Within r²SCAN, Cs2AcU3O12 in No. 166 is found to have a Bader volume averaged over Cs sites of 39.2 Å3, a Bader volume averaged over Ac sites of 22.0 Å3, a Bader volume averaged over U sites of 14.2 Å3 and a Bader volume averaged over O sites of 17.0 Å3. Within r2SCAN+U, La4Ni3FeO12 in No. 2 is found to have a Bader volume averaged over La sites of 17.1 Å3, a Bader volume averaged over Ni sites of 7.3 Å3, a Bader volume averaged over Fe sites of 6.7 Å3 and a Bader volume averaged over O sites of 11.2 Å3. Within r²SCAN, Y4Co3 in No. 147 is found to have a Bader volume averaged over Y sites of 18.4 Å3 and a Bader volume averaged over Co sites of 26.9 Å3. Within r²SCAN, V5Cr4Fe in No. 123 is found to have a Bader volume averaged over V sites of 11.3 Å3, a Bader volume averaged over Cr sites of 13.9 Å3 and a Bader volume averaged over Fe sites of 14.8 Å3. Within r2SCAN+rVV10, C16H13ClO2 in No. 4 is found to have a Bader volume averaged over C sites of 10.3 Å3, a Bader volume averaged over H sites of 6.2 Å3, a Bader volume averaged over O sites of 14.6 Å3 and a Bader volume averaged over Cl sites of 31.1 Å3. CoC4N2H4Cl2 in No. 65 was studied in r2SCAN+rVV10, where its Bader volume averaged over Co sites equals 9.9 Å3, its Bader volume averaged over C sites equals 9.2 Å3, its Bader volume averaged over N sites equals 12.2 Å3, its Bader volume averaged over H sites equals 5.2 Å3 and its Bader volume averaged over Cl sites equals 27.4 Å3. Within r²SCAN, Tl3InO6 in No. 148 is found to have a Bader volume averaged over Tl sites of 16.8 Å3, a Bader volume averaged over In sites of 11.7 Å3 and a Bader volume averaged over O sites of 13.7 Å3. Nb4MoMn in No. 123 was studied in r²SCAN, where its Bader volume averaged over Nb sites equals 16.2 Å3, its Bader volume averaged over Mo sites equals 18.0 Å3 and its Bader volume averaged over Mn sites equals 15.2 Å3. Within r2SCAN+rVV10, Tl3Bi2PuSe6 in No. 12 is found to have a Bader volume averaged over Tl sites of 30.7 Å3, a Bader volume averaged over Bi sites of 23.9 Å3, a Bader volume averaged over Pu sites of 22.0 Å3 and a Bader volume averaged over Se sites of 32.4 Å3. YInSnCl6 in No. 149 was studied in r2SCAN+rVV10, where its Bader volume averaged over Y sites equals 14.0 Å3, its Bader volume averaged over In sites equals 31.6 Å3, its Bader volume averaged over Sn sites equals 22.4 Å3 and its Bader volume averaged over Cl sites equals 34.9 Å3. K5EuTaP4 in No. 9 was studied in r2SCAN+rVV10, where its Bader volume averaged over K sites equals 22.9 Å3, its Bader volume averaged over Eu sites equals 23.5 Å3, its Bader volume averaged over Ta sites equals 16.4 Å3 and its Bader volume averaged over P sites equals 42.1 Å3. C10H8N4O3S in No. 4 was studied in r2SCAN+rVV10, where its Bader volume averaged over C sites equals 9.5 Å3, its Bader volume averaged over H sites equals 5.6 Å3, its Bader volume averaged over O sites equals 18.3 Å3, its Bader volume averaged over N sites equals 14.2 Å3 and its Bader volume averaged over S sites equals 6.8 Å3. C14H10N4O4 in No. 2 was studied in r2SCAN+rVV10, where its Bader volume averaged over C sites equals 9.2 Å3, its Bader volume averaged over H sites equals 4.8 Å3, its Bader volume averaged over O sites equals 17.0 Å3 and its Bader volume averaged over N sites equals 18.0 Å3. Within r²SCAN, Mg5In12Sn2 in C2/m is found to have a Bader volume averaged over Mg sites of 9.1 Å3, a Bader volume averaged over In sites of 30.8 Å3 and a Bader volume averaged over Sn sites of 31.9 Å3. KCrP2Se2S5 in C2 was studied in r2SCAN+rVV10, where its Bader volume averaged over K sites equals 22.9 Å3, its Bader volume averaged over Cr sites equals 10.2 Å3, its Bader volume averaged over P sites equals 11.4 Å3, its Bader volume averaged over Se sites equals 32.6 Å3 and its Bader volume averaged over S sites equals 28.3 Å3. Within r2SCAN+U, Cs2RbVOF5 in No. 107 is found to have a Bader volume averaged over Cs sites of 34.9 Å3, a Bader volume averaged over Rb sites of 23.4 Å3, a Bader volume averaged over V sites of 6.9 Å3, a Bader volume averaged over O sites of 16.7 Å3 and a Bader volume averaged over F sites of 15.4 Å3. Within r2SCAN+rVV10, C10H8ClN3O2 in No. 2 is found to have a Bader volume averaged over C sites of 9.1 Å3, a Bader volume averaged over H sites of 6.2 Å3, a Bader volume averaged over O sites of 16.2 Å3, a Bader volume averaged over N sites of 14.2 Å3 and a Bader volume averaged over Cl sites of 32.1 Å3. RbNaMo3O10 in Pnma was studied in r²SCAN, where its Bader volume averaged over Rb sites equals 27.7 Å3, its Bader volume averaged over Na sites equals 8.4 Å3, its Bader volume averaged over Mo sites equals 9.2 Å3 and its Bader volume averaged over O sites equals 15.9 Å3. Within r²SCAN, HfV2Ni9 in No. 123 is found to have a Bader volume averaged over Hf sites of 11.7 Å3, a Bader volume averaged over V sites of 9.3 Å3 and a Bader volume averaged over Ni sites of 12.0 Å3. AgAu3Zn in P-1 was studied in r²SCAN, where its Bader volume averaged over Ag sites equals 15.9 Å3, its Bader volume averaged over Au sites equals 18.9 Å3 and its Bader volume averaged over Zn sites equals 11.0 Å3. Within r2SCAN+rVV10, C10H12N2O11S2U in No. 2 is found to have a Bader volume averaged over N sites of 13.5 Å3, a Bader volume averaged over H sites of 4.3 Å3, a Bader volume averaged over U sites of 14.5 Å3, a Bader volume averaged over C sites of 10.4 Å3, a Bader volume averaged over O sites of 16.9 Å3 and a Bader volume averaged over S sites of 3.6 Å3. Within r²SCAN, Cr8P5 in No. 38 is found to have a Bader volume averaged over Cr sites of 10.8 Å3 and a Bader volume averaged over P sites of 18.1 Å3. BaCaReN3 in No. 194 was studied in r²SCAN, where its Bader volume averaged over Ba sites equals 26.5 Å3, its Bader volume averaged over Ca sites equals 12.7 Å3, its Bader volume averaged over Re sites equals 19.8 Å3 and its Bader volume averaged over N sites equals 18.6 Å3. Within r²SCAN, ZrCrCo4 in No. 216 is found to have a Bader volume averaged over Zr sites of 13.2 Å3, a Bader volume averaged over Cr sites of 12.7 Å3 and a Bader volume averaged over Co sites of 13.3 Å3. normal spinel Mg2SnO4 in Fd-3m was studied in r²SCAN, where its Bader volume averaged over Mg sites equals 4.5 Å3, its Bader volume averaged over Sn sites equals 12.7 Å3 and its Bader volume averaged over O sites equals 14.3 Å3. FeAl2SnO6 in No. 1 was studied in r2SCAN+U, where its Bader volume averaged over Fe sites equals 9.5 Å3, its Bader volume averaged over Al sites equals 3.3 Å3, its Bader volume averaged over Sn sites equals 10.1 Å3 and its Bader volume averaged over O sites equals 12.1 Å3. Within r²SCAN, Ca2InN in No. 166 is found to have a Bader volume averaged over Ca sites of 14.7 Å3, a Bader volume averaged over In sites of 42.1 Å3 and a Bader volume averaged over N sites of 20.2 Å3. SrLa2P in No. 160 was studied in r2SCAN+rVV10, where its Bader volume averaged over Sr sites equals 40.2 Å3, its Bader volume averaged over La sites equals 38.0 Å3 and its Bader volume averaged over P sites equals 34.5 Å3. NdP5 in No. 11 was studied in r²SCAN, where its Bader volume averaged over Nd sites equals 20.2 Å3 and its Bader volume averaged over P sites equals 21.9 Å3. CoPd5Se in No. 123 was studied in r²SCAN, where its Bader volume averaged over Co sites equals 11.3 Å3, its Bader volume averaged over Pd sites equals 16.3 Å3 and its Bader volume averaged over Se sites equals 16.6 Å3. Y2Ir2Zn in No. 15 was studied in r²SCAN, where its Bader volume averaged over Y sites equals 15.4 Å3, its Bader volume averaged over Ir sites equals 26.7 Å3 and its Bader volume averaged over Zn sites equals 16.7 Å3. Within r2SCAN+rVV10, CaNiBi2 in No. 129 is found to have a Bader volume averaged over Ca sites of 14.5 Å3, a Bader volume averaged over Ni sites of 16.5 Å3 and a Bader volume averaged over Bi sites of 33.9 Å3.